Calculated properties

rhombohedral LaAlO3 (R-3c), interstitial Si | r²SCAN | silicon Bader net charge at a total defect charge of +4 3.26 e | silicon Bader net charge at a total defect charge of +3 2.71 e | silicon Bader net charge at a total defect charge of +2 2.20 e | silicon Bader net charge at a total defect charge of +1 1.84 e | silicon Bader net charge at a total defect charge of 0 1.29 e